Computed values

Si [Fd-3m], B on an interstitial site at the Shockley partial with a 90° angle between Burgers vector and dislocation line, Burgers vector 1/6⟨112⟩, line along ⟨110⟩, glide plane (111), core structure: glide set, with the single-period reconstruction, one defect per 15.4 Å of line
functional: HSE06 on r²SCAN geometries
remark: the same calculation in r2SCAN missed its lab check
dislocation binding energy with the Fermi level at the middle of the band gap, positive if attractive, defect charge +1 in the bulk and 0 at the dislocation core: 2.03 eV
binding energy to the dislocation in charge state +1 (positive = attractive): 1.61 eV
binding energy to the dislocation in charge state -1 (positive = attractive): 2.59 eV

GaAs [F-43m], S_As at the Ga-core Lomer edge dislocation, Burgers vector 1/2⟨110⟩, line along ⟨110⟩, glide plane (001), core structure: 5/7 ring, one defect per 16.0 Å of line
functional: dielectric-dependent r²SCAN hybrid on r²SCAN geometries
remark: the same calculation in r2SCAN missed its lab check in Si; includes the potential of a charged line, which depends on the cell; the crystal between the cell's cores is strongly sheared
binding energy to the dislocation in charge state +1 (positive = attractive): 1.10 eV

SiC [P63mc], tin on the silicon sublattice at the Si core of a basal 90° Shockley partial, 4H polytype, Burgers vector 1/3⟨1-100⟩, line along ⟨11-20⟩, glide plane (0001), core structure: glide set, with the double-period reconstruction, one defect per 12.3 Å of line
functional: HSE06 on r²SCAN geometries
remark: the same calculation in r2SCAN missed its lab check in Si
binding energy to the dislocation in charge state 0 (positive = attractive): 0.92 eV